Calculated properties

A sheet of LaHCl2 [R3m] (2 layers) was studied in r2SCAN+D3(BJ)-ATM+SOC, where its IP equals 7.91 eV.

Within r²SCAN, the (100) Cd2 Mg1 Se3 surface [C2/m] (11.8 Å thick) is found to have a calculated band gap E_g of 1.04 eV.